Calculated properties

K4SiSe4 (P42/nmc, No. 137)
functional: r²SCAN+rVV10
E_f: -1.25 eV per atom

C28H28O2P2 (P-1, No. 2)
functional: r²SCAN+rVV10
⟨q_Bader⟩(C): -0.18 e
⟨q_Bader⟩(H): 0.06 e
⟨q_Bader⟩(P): 3.20 e
⟨q_Bader⟩(O): -1.52 e

Sr4SbI5 (C2/m, No. 12)
functional: r²SCAN+rVV10
distance to the convex hull: 8 meV/atom
atomisation energy per atom: 3.59 eV per atom
mass per unit volume: 4.24 g/cm3
formation energy with SOC: -1.793 eV per atom

(HBr)2(Se2Br2) (P1)
functional: r²SCAN+rVV10
energy spacing of the two uppermost valence bands: 0.19 eV

MnTa (Pm-3m, No. 221)
functional: r2SCAN meta-GGA
average volume of tantalum atoms by Bader partitioning: 14.5 Å^3
average volume of manganese atoms by Bader partitioning: 13.8 Å^3

Eu2Be2SiO7 (P-421m)
functional: r2SCAN meta-GGA
effective DOS N_v (T = 300 K): 6.4e+19 per cm³
separation of the two highest valence bands in the VBM spin channel: 0.15 eV
energy separation between the spin-up and spin-down valence-band maxima: 0.67 eV

orthorhombic Cu2GeSe3
functional: r2SCAN meta-GGA
size of the Ge NMR quadrupolar coupling C_Q: 30.4 MHz
highest nuclear quadrupole resonance frequency of germanium: 4.86 MHz

Zn2SrRb3F9 (P-3m1, No. 164)
functional: r2SCAN meta-GGA
electron DOS mass m_de: 0.50 m₀
effective conduction band density of states (300 K): 8.8e+18 per cm³
CB1–CB2 separation: 2.66 eV
effective hole mass: 2.5 m₀
density of states effective mass of holes: 12 m₀
effective DOS N_v (T = 300 K): 1.1e+21 per cm³

InYCa2O (P4/mmm, No. 123)
functional: r2SCAN meta-GGA
reflectivity (450 nm): 48 %
reflectivity (550 nm): 46 %
reflectivity (633 nm): 45 %
reflectivity (650 nm): 45 %

W3Te4 (R-3)
functional: r²SCAN+rVV10
absorption cross section per unit volume of a small sphere in water from 400 to 700 nm: 8.3 μm²/μm³
absorption cross section per unit volume of a small sphere in water from 700 to 1350 nm: 5.8 μm²/μm³

NaSi2P3 (C2, No. 5)
functional: r2SCAN meta-GGA
average volume per atom: 20.8 A^3/atom

SnY4Te3 (I4/mmm, No. 139)
functional: r²SCAN+rVV10
K_0: 65 GPa